Calculated properties

| Crystal | Symmetry | Case | Method | Theoretical band gap [eV] |
|---|---|---|---|---|
| V₂Fe₂BiAs | P4̄m2 | - | GW (G0W0 from PBE) | 0.35 |
| Ta3Nb3AsP5 | Cm | - | r²SCANh | 0.00 |
| HfSn₂Se₆ | C2/m | two-dimensional crystal, 1-layer slab | HSE06@PBE | 0.99 |
| Ga₂SeS | P3m1 | two-dimensional crystal, 2 layers thick | r²SCAN+D3(BJ) | 2.15 |